Calculated properties

r2SCAN+U predicts that orthorhombic perovskite NaCoF3 (temperature: 300 K) has a cubic forces at classical thermal displacements percent of harmonic of 25, a four phonon percent of heat carrying phonons scattering of 21 and a tunnelling percent of conductivity of 30.
r2SCAN meta-GGA gives CaPd(CO3)2 [R-3] a vibrational free energy (50 K) of 101 meV/atom, a vibrational free energy (100 K) of 99 meV/atom, a vibrational free energy (200 K) of 91 meV/atom, a vibrational free energy (298 K) of 76 meV/atom, a vibrational free energy (600 K) of 0.0 meV/atom and a vibrational free energy (1000 K) of -151 meV/atom.